interstitial O in amorphous InGaZnO4, at a site where it rests at charge 0 as a peroxide ion, with O bonded to Ga at 1.85 Å, In at 2.28 Å, In at 2.29 Å, and O bonded to Zn at 1.96 Å, In at 2.22 Å, Fermi level at the conduction band minimum, against ½O2 by DD-PBE0 (remark: a learned potential made the glass; not checked against measurements, and a related check on crystals missed; a single hole may be bound too weakly; one site in one model) => formation energy in charge state -1 0.29 eV
H-terminated Si(111) with one H per top-layer Si atom, etch step (*Si)3SiBr + Br(g) → (*Si)2SiBr2 + *Si• (Br• breaking the Si-Si back bond), 1.15 nm² supercell by r2SCAN+rVV10 (remark: its electronic state is in doubt; the etchant has already bound at the start; the saddle may be that of another motion) => zero-point energy correction to the activation barrier, measured from the initial state of the path -0.04 eV
unsupported (111) nanosheet comprising 2 cationic layers of orthorhombic Pca21-ZrO2, spontaneous polarization along c, positive termination gains 1 F⁻ and negative termination has 1 O swapped for F, both per 46 Å² by r2SCAN+rVV10 (remark: not checked against measurements) => mean bond distance from F to its 2 nearest-neighbor cations at the surface the polarization points away from 2.19 Å, avg. F Bader charge (bound to 2 cations, negative polar face) -0.79 e, mean bond distance from O to its 2 nearest-neighbor cations at the surface the polarization points away from 2.00 Å, avg. O Bader charge (bound to 2 cations, negative polar face) -1.27 e, mean bond distance from O to its 3 nearest-neighbor cations at the surface the polarization points away from 2.16 Å, avg. O Bader charge (bound to 3 cations, negative polar face) -1.33 e
the reaction cyclo[C(CH3)(SiH2)CHCHCHCH]* → (MeCp)* + SiH2* on Si-terminated PtSi(011) (axes b < a < c) by r2SCAN+rVV10//rev-vdW-DF2 (remark: the same calculation in rev-vdW-DF2 missed its lab check) => activation barrier relative to the adsorbed reactant 1.22 eV
amorphous HfO2 with 6.7 OH/nm², reaction O-H* + HfCp2Me2 → O-Hf(C5H5)2Me* + CH4 (HfCp2Me2 = bis(cyclopentadienyl)dimethylhafnium) at a full inhibitor layer of bis(dimethylamino)dimethylsilane (bound by SiMe2(NMe2)2 + H* → SiC4H12N* + C2H7N; 1.7 per nm²), less one molecule per cell,, surface cell area 1.19 nm² by optB88-vdW//r2SCAN+rVV10 (remark: not checked against measurements; one patch of a glass that a learned potential made) => ΔE‡ relative to the separated reactants -0.28 eV, activation energy E_a referenced to the adsorbed state 1.08 eV, inhibitor-induced shift in transition-state energy (inhibited minus uninhibited surface, each at its best site) 0.18 eV, final-state energy with products adsorbed, relative to reactants at infinite separation -2.61 eV, reaction energy between isolated reactants and isolated products -2.31 eV
gaseous Ga(Me-amd), name: (N,N'-dimethylacetamidinato)gallium by PBE0-D3(BJ)//ωB97X-D3(BJ) (remark: not checked against measurements; the ion is at best metastable) => vertical electron detachment energy of the rearranged anion 0.35 eV
ordered In0.75Al0.25As (space group P-43m), substitutional Ni on the In site (Ni(In)), chemically ordered alloy, growth conditions giving the lowest formation energy, Δμ(Ni) = -0.38 eV, Δμ(In) = -0.47 eV with respect to elemental Ni and In by r2SCAN+rVV10 with HSE06 band edges (remark: not converged with the cell's size; not checked against measurements) => formation energy at the VBM for charge state +2 2.00 eV
amorphous In-Ga-Zn oxide (In:Ga:Zn = 2:3:1), O atom (bonded to 2 In, 1 Ga and 1 Zn; 3.08 Å from the defect) at interstitial H (charge +1; as a hydroxyl; nearest metals Ga at 2.4 Å, Ga at 2.7 Å, In at 2.7 Å, Zn at 2.8 Å and Ga at 2.9 Å) by HSE06 on r2SCAN geometries (remark: such values missed their lab check; a learned potential made the glass) => nuclear quadrupole coupling constant C_Q of ¹⁷O -3.47 MHz
C segregated to the Σ75 (3 -4 0)/(2 -11 10) asymmetric grain boundary (52.2°) in fcc Rh, most stable arrangement found, 3.69 solute atoms per nm² by PBEsol (remark: not checked against measurements) => E_seg relative to the most stable site in bulk Rh, averaged per solute atom (negative if bound) -0.71 eV
the reaction Al(N(CH3)2)(Cp)* → Al(Cp)* + N(CH3)2* on Al/Rh-terminated RhAl(110) by harmonic transition-state theory on r2SCAN+rVV10//rev-vdW-DF2 (remark: the same calculation in rev-vdW-DF2 missed its lab check on barriers) => log10(k_f/s⁻¹) at 200 °C 7.0, log10(k_f/s⁻¹) at 300 °C 8.0, log10(k_f/s⁻¹) at 400 °C 8.7, log10 of the reverse rate coefficient in s⁻¹ per surface site at 300 °C, for unit coverages of the reacting species 6.5
ion-pair production in the gas phase (e + CF3CN → CF3⁺ + CN⁻ + e), parent molecule: trifluoroacetonitrile by r2SCAN-D4//ωB97X-D3(BJ) (remark: not checked against measurements) => thermochemical threshold E_th(0 K) 9.96 eV
solid Al2(C2H7N2)2(Me)4 (C2H7N2 has SMILES CN(C)[NH-]), molecular solid, space group P-1, 1 formula unit in the primitive cell, assumed isostructural with the gallium analog by rev-vdW-DF2 (remark: this method missed its lab check on differences between like compounds; melting and decomposition are ignored; this method overstates metal-organics' vapor pressures, on average over tenfold; a very soft mode may overstate the entropy and pressure; this functional's sublimation energies depend on the pseudopotentials) => base-10 logarithm of the vapor pressure in Pa at 25 °C -0.2, base-10 logarithm of the vapor pressure in Pa at 75 °C 2.3, base-10 logarithm of the vapor pressure in Pa at 125 °C 4.2, T_sub at a vapor pressure of 1 Torr 343 K